DFT results

Formula	Space group	Theory	Result
Ti₂W₁₀AlCu₃	Fmm2	r2SCAN	density 14.89 g/cm^3; mean NN distance 2.526 Å; a 9.899 Å; lattice parameter b 9.919 Å; unit-cell edge length c 9.778 Å; mean separation ⟨d⟩ between aluminum and its 12 closest neighbors 2.762 Å
CsAg₂BrCl₂	Cmcm	r2SCAN	density 4.328 g/cm^3; mean NN distance 2.771 Å; a 9.859 Å; lattice parameter b 13.47 Å; unit-cell edge length c 5.771 Å; mean separation ⟨d⟩ between bromine and its 2 closest neighbors 2.829 Å